Task: estimate the PBE0 result for delafossite cuprous ferrite (R-3m, No. 166).
Answer: computed VBM–CBM gap 2.6 eV
When it is measured, the band gap is 1.5 eV (delafossite, indirect, approximate).

Q: What does DFT-HSE06 give for Cs6Br3Cl2 (C2/m, No. 12)?
A: The computed VBM–CBM gap is 0.7 eV.